DFT results

ReSbOF₁₀ (#65) was studied in HSE06 hybrid DFT, where its computed minimum direct band gap equals 4.39 eV, its computed fundamental gap including spin–orbit effects equals 4.34 eV and its computed SOC-corrected minimum direct gap equals 4.35 eV. RhSeBr (C2/m) was studied in HSE06 hybrid DFT, where its computed minimum direct band gap equals 1.77 eV and its computed fundamental gap including spin–orbit effects equals 1.72 eV. Within HSE06 hybrid DFT, KCoTaSe3 (P21/m) is found to have a computed minimum direct band gap of 1.13 eV. C₁₁H₁₁NO₅ (#2) was studied in HSE06 hybrid DFT, where its computed minimum direct band gap equals 3.83 eV and its computed fundamental gap including spin–orbit effects equals 3.77 eV. Within HSE06 hybrid DFT, CH₆N₂ (#14) is found to have a computed minimum direct band gap of 5.87 eV and a computed fundamental gap including spin–orbit effects of 5.40 eV. Within HSE06 hybrid DFT, Ag₂BiInS₄ (#31) is found to have a computed minimum direct band gap of 2.17 eV, a computed fundamental gap including spin–orbit effects of 1.68 eV and a computed SOC-corrected minimum direct gap of 1.95 eV. Within HSE06 hybrid DFT, C₁₂H₁₈ (#148) is found to have a computed minimum direct band gap of 4.97 eV and a computed fundamental gap including spin–orbit effects of 4.94 eV. K₃Tl₃AgBr₈ (#12) was studied in HSE06 hybrid DFT, where its computed minimum direct band gap equals 0.62 eV and its computed fundamental gap including spin–orbit effects equals 0.57 eV.